Computed values

Compound	System	Method	Remark	Result
Ti(0001) with one top-layer Ti atom replaced by Nb	-	RPBE on rescaled rev-vdW-DF2 geometries	the same calculation in rev-vdW-DF2 missed its lab check on pure metals; magnetic, but relaxed without spin	substitution energy (Nb taken from solid Nb, Ti returned to solid Ti) 0.32 eV
K on W's site in amorphous W39Si23N38	mean over sites	r2SCAN	not checked against measurements; a learned potential made the glass	substitution energy (against bulk K and bulk W) 2.51 eV
one hydrogen atom incorporated on the cobalt sublattice of CoSi at 0.1 Å below the Co/Si-terminated (100) face	vacancy formation included, H at the side of the vacancy	RPBE on rescaled rev-vdW-DF2 geometries	the same calculation in rev-vdW-DF2 missed its lab check on pure metals; the clean slab may be magnetic	substitution energy (H taken from gaseous ½ H2, Co returned to ferromagnetic solid Co) 0.63 eV
Mo_Ti defect at a depth of 1.0 Å in Si-terminated C49-TiSi₂(021)	a < c < b setting	rev-vdW-DF2	this method missed its lab check on pure metals; the real surface would probably be partly covered by its own adatoms	substitution energy (Mo taken from solid Mo, Ti returned to solid Ti) 0.71 eV; segregation energy (from the like site 4.5 Å deep, negative if this site is favored) -0.33 eV
Rh(110) with one Rh atom 5.2 Å below the surface replaced by Nb	-	r2SCAN+rVV10 on rescaled rev-vdW-DF2 geometries	the same calculation in rev-vdW-DF2 missed its lab check on pure metals	substitution energy (Nb taken from solid Nb, Rh returned to solid Rh) -2.02 eV
Ga_Si defect 0.4 Å beneath the Sc-terminated (010) surface of ScSi	c shortest, b longest axis (c < a < b)	r2SCAN+rVV10 on rescaled rev-vdW-DF2 geometries	the same calculation in rev-vdW-DF2 missed its lab check on pure metals; run without spin, though it may be magnetic	substitution energy (Ga taken from gaseous GaH3 minus 3/2 H2, Si returned to solid Si) -1.48 eV; segregation energy (from the like site 5.4 Å deep, negative if this site is favored) -0.26 eV
In on Ta's site in amorphous Ta50C25N25	mean over sites	r2SCAN	not checked against measurements; a learned potential made the glass	substitution energy (against bulk In and bulk Ta) 3.15 eV
Sn substituting for one Si atom in the top layer of Si/Ti-terminated TiSi(210)	setting with a > c > b	BEEF-vdW on rescaled rev-vdW-DF2 geometries	the same calculation in rev-vdW-DF2 missed its lab check on pure metals; run without spin, though it may be magnetic	substitution energy (Sn taken from solid α-Sn, Si returned to solid Si) 0.27 eV; segregation energy (from the like site 5.0 Å deep, negative if this site is favored) -1.88 eV
Na atom occupying an Ru site in amorphous Ru₇₂B₂₈	averaged over the different sites	r2SCAN	not checked against measurements; a learned potential made the glass	substitution energy (against bulk Na and bulk Ru) 1.91 eV
Rh_Nb defect 3.3 Å beneath the Si-terminated (10-12) surface of NbSi₂	-	rev-vdW-DF2	this method missed its lab check on pure metals	substitution energy (Rh taken from solid Rh, Nb returned to solid Nb) 0.55 eV; segregation energy (from the like site 4.1 Å deep, negative if this site is favored) -0.34 eV
TiN(100) with one Ti at 2.2 Å depth replaced by In	-	RPBE on rescaled rev-vdW-DF2 geometries	the same calculation in rev-vdW-DF2 missed its lab check on pure metals	substitution energy (In taken from gaseous InH3 minus 3/2 H2, Ti returned to solid Ti) 4.47 eV; segregation energy (from the like site 4.2 Å deep, negative if this site is favored) 0.19 eV
Zr on W's site in amorphous Ta40W35Si25	mean over sites	r2SCAN	not checked against measurements; a learned potential made the glass; only 2 sites gave a value	substitution energy (against bulk Zr and bulk W) -0.11 eV
Nb_Si defect 3.5 Å beneath the Ni-terminated (100) surface of δ-Ni₂Si	shortest axis b, longest axis c	r2SCAN+rVV10 on rescaled rev-vdW-DF2 geometries	the same calculation in rev-vdW-DF2 missed its lab check on pure metals; the clean slab may be magnetic; metastable, as a structure with a displaced host atom lies lower	substitution energy (Nb taken from solid Nb, Si returned to solid Si) 1.98 eV
Mo(111) with one top-layer Mo atom replaced by Hf	-	RPBE on rescaled rev-vdW-DF2 geometries	the same calculation in rev-vdW-DF2 missed its lab check on pure metals	substitution energy (Hf taken from solid Hf, Mo returned to solid Mo) -0.72 eV; segregation energy (from the like site 5.2 Å deep, negative if this site is favored) -0.65 eV
Au atom occupying an Ru site in amorphous Ru₇₂B₂₈	averaged over the different sites	RPBE on r2SCAN geometries	not checked against measurements; a learned potential made the glass	substitution energy (against bulk Au and bulk Ru) 1.10 eV
In substituting for one Ti atom at a depth of 1.1 Å in Si/Ti-terminated Ti₅Si₃(0001)	-	RPBE on rescaled rev-vdW-DF2 geometries	the same calculation in rev-vdW-DF2 missed its lab check on pure metals	substitution energy (In taken from gaseous InH3 minus 3/2 H2, Ti returned to solid Ti) 0.46 eV; segregation energy (from the like site 3.8 Å deep, negative if this site is favored) -0.46 eV